Calculated properties

crystal & symmetry & system & theory & remark & result & measured \\
\hline
Al2AsSb & P-4m2 & (100) surface, 10.6 Å film & revTPSS & - & IP 4.95 eV & - \\
SSe3SnTi & - & As-for-S substitution in a sheet, 1-in-6 replacement & MACE-MPA-0 (machine-learned potential) & - & substitution energy E_sub 0.86 eV & - \\
FeSi-type AuBe (001) surface & - & 11.6 Å thin film & DFT (r2SCAN) & - & surface energy per unit area 1.14 J m-2 & - \\
C2MoSi & P6_3mc & Nb-for-Mo substitution, with 25% niobium & DFT (LDA) & - & a-axis lattice constant 3.091 Å; c 11.01 Å; doped-site bond distance d_avg, averaged over the 4 nearest neighbours 2.048 Å; volumetric strain based on volume per atom 1.309 % & - \\
AsGa5P4 & I-4 & Ge-for-As substitution, 1-in-4 replacement & SevenNet-0 (machine-learned potential) & - & substitution energy E_sub 0.73 eV & - \\
anatase O2Ti (100) surface & I4_1/amd & 5.7 Å thin film & MACE-MPA-0+D3(BJ) (machine-learned potential) & - & surface energy per unit area 0.93 J m-2 & O2Ti (anatase, I41/amd): mean surface energy = 0.74 J/m² (anhydrous surface) \\
AuGeLu (11-20) surface & P6_3mc & 6.5 Å thin film & DFT (PBE) & doubtful & workfunction 4.08 eV & - \\
BiIn & F-43m & - & RPBE & - & D(E) averaged from about 0.4 eV below to about 0.4 eV above E_F 0.102 states/eV per atom & - \\
CdClS2Sb (001) surface & Pnma & 19.2 Å thin film & hybrid DFT (HSE06) & - & IP 5.95 eV & - \\
Al3InP4 & P-43m & - & SevenNet-0 (machine-learned potential) & - & ΔH_f -0.54 eV/atom & - \\
Cd6S7Zn & R3 & neutral S vacancy defect (site 1 of 3), 28-atom supercell & PBE+D3 & - & calculated max. energy gap near E_F 1.862 eV; calculated energy separation between the highest filled and lowest empty states 1.862 eV & - \\
CoF8Mn2Zn & P2/m & - & SevenNet-0 (machine-learned potential) & - & bulk modulus B_0 87 GPa & - \\
As6Cs3In2K9 & Pm & - & r²SCAN+D3(BJ)-ATM & - & directionally averaged hole effective mass (harmonic mean) 2.184 mₑ & - \\
AlC2V (11-20) surface & R3m & 9.8 Å thin film & DFT (LDA) & - & IP 4.86 eV & - \\
GaIn3SSe3 & P3m1 & As-for-S substitution, biaxially strained by -3% in the ordered crystal's own (0001) plane, 1 out of 4 & r²SCAN+D3(BJ)-ATM & doubtful: the moment doesn't fit the electron count, so bands are partly filled on this k-mesh & total spin moment per cell 0.545 Bohr magnetons; maximum local spin moment 0.070 Bohr magnetons & - \\
ZrSnS2Se2 & - & sheet & DFT (r2SCAN) & - & a-axis lattice constant 3.746 Å; unit-cell parameter b 6.589 Å; mean nearest-neighbor separation 2.587 Å; geometric thickness (center to center of the outermost atoms) 3.045 Å; average distance from Zr to its 6 nearest neighbors 2.653 Å & - \\
FeSi-type GeRu (001) surface & - & 9.7 Å thin film & LAK & doubtful: it includes the strain energy of another functional's geometry & surface energy per unit area 1.48 J m-2 & - \\
LaGa2 & Cmmm & neutral Ga vacancy, under -2.4% of biaxial strain in the (11-20) plane, 24-atom cell & DFT (PBEsol) & - & D(E) averaged from about 0.4 eV below to about 0.4 eV above E_F 0.701 states/eV per atom & - \\
Bi2La2O2S3Se & - & nanosheet & DFT (r2SCAN) & doubtful & IP 5.52 eV & - \\
Si3Sn & R3m & neutral Sn-on-Si antisite defect (next to 3 Si and 1 Sn), 28-atom simulation cell, Si-rich chemical potentials & DFT (PBE) & - & E_f -0.63 eV & - \\
AlILiP & R3m & - & SevenNet-l3i5 (machine-learned potential) & - & cell volume per atom 27.2 A^3/atom & - \\
ScInGa2N4 & P2/m & - & DFT (PBEsol) & - & D_calc 6.922 g/cm^3; mean nearest-neighbor separation 2.153 Å; a-axis lattice constant 5.360 Å; unit-cell parameter b 3.130 Å; c 5.382 Å; β (conventional cell) 109.3 degrees & - \\
GeMo2Si5V (010) surface & Cm & 4.5 Å thin film & DFT (r2SCAN) & - & workfunction 4.56 eV & - \\
GeO4Sn & P2_1/c & - & rigid-ion Morse (force field) & - & cell volume per atom 10.0 A^3/atom & - \\